Simulation summary

r2SCAN meta-GGA predicts that Cu solute at the Σ5 (310)[001] STGB in bcc Mo (areal solute density 1.27 atoms/nm²) (remark: this method missed its lab check) has a segregation energy from its most stable site in bulk Mo (negative if bound) (most stable site) of -0.54 eV.